Simulation summary

first-order saddle point on the gas-phase ligand-exchange pathway from NiCl₂ + SiH₂I₂ to NiClI + SiH₂ClI, on the triplet surface
functional: ωB97X-D3(BJ)
bond-breaking Ni···Cl distance: 2.35 angstrom
MBO(Ni–Cl) for the breaking bond: 0.49
bond-breaking Si···I distance: 2.71 angstrom
MBO(Si–I) for the breaking bond: 0.70
incipient Ni–I bond distance: 2.59 angstrom
Ni–I Mayer bond order (forming bond): 0.65